Calculated properties

Q: What does LDA give for B2 cobalt aluminide [No. 221]?
A: The density of states within about 0.2 eV of the Fermi level is 0.382 states/eV per atom, the mean Fermi velocity is 3.069 10⁵ m/s, the shear modulus (Hill average) is 125.8 GPa, the Young's modulus (Hill average) is 314.7 GPa, the elastic constant C11 is 326.6 GPa and the elastic constant C12 is 152.5 GPa.
As measured, it has a Young's modulus of 294 GPa (B2).

Task: estimate the LDA result for a sheet of SnO2 (on the lattice of PtO2).
Answer: electron affinity 5.7 eV

Task: estimate the PET-OMAD-S (machine-learned potential) result for Au2PbP2 [No. 63] ((001) plane strained biaxially by -1.5%).
Answer: energy relative to the unstrained cell 5.346 meV/atom and mean in-plane stress, positive in tension -2.823 GPa

Q: What does PBE give for ordered Ga0.5Al0.5Sb [No. 160] (at 0.5 gigapascals)?
A: The lattice constant a is 4.388 Å, the lattice constant c is 21.48 Å, the density is 4.733 g/cm³, the mean distance to the nearest neighbour is 2.685 Å and the mean distance from the Sb site to its 4 nearest neighbours is 2.686 Å.